| Compound | Space group | Functional | Absorption threshold for vertical transitions at α = 1 μm⁻¹ [eV] | Theoretical offset of the absorption onset above the band gap [eV] | Absorption threshold for vertical transitions at α = 10 μm⁻¹ [eV] | Direct absorption coefficient at 589 nm [per μm] | Maximum theoretical PV efficiency for a 0.5-micrometer-thick absorber (direct absorption only) [%] |
|---|---|---|---|---|---|---|---|
| Li2ThBr6 | P-31m | r²SCAN+rVV10 shifted to the HSE06 gap | 5.51 | 0.18 | 5.65 | 0.00 | 0.0 |
| triclinic C<sub>48</sub>H<sub>20</sub>Cl<sub>4</sub> | P-1, #2 | r²SCAN+rVV10 shifted to the HSE06 gap | 2.76 | 0.09 | 2.76 | 0.00 | 6.0 |